Compound  Case  Theory  Remark  Al-Cl distance in the transition state (breaking bond) [Å]  Net Bader charge on the adsorbate in the transition state [e]  Zero-point correction to the forward barrier [eV]
reaction Al(CH3)2Cl* → Al(CH3)2* + Cl* on Al-terminated γ-TiAl(110) precovered with 4.4 N(CH3)2 per nm²  supercell area of 1.37 nm²  rev-vdW-DF2  the saddle has no imaginary mode on a rigid slab; the layer rearranges into a higher form than its reference, and a lower one may exist  2.76  -0.24  0.05